Simulation summary

Formula, Symmetry, Functional, Remark, Result
orthorhombic CeOs2RhB2, #65, r²SCAN, the magnetic order is undecided, largest atomic moment 0.46 μB; magnetisation 0.06 T; size of the spin polarisation at Fermi level 50 %; lead of parallel spins over the best other order 6 meV per magnetic atom
tetragonal BaZnBiAs (101), #139, r2SCAN+rVV10, perhaps lowered by a distortion, surface energy 0.61 J/m²
cubic Ca4S3 (111), #220, r2SCAN+rVV10, perhaps lowered by a distortion, surface energy 0.45 J/m²
B2 RhBe (310), -, GGA-PBEsol, -, surface energy 2.75 J/m²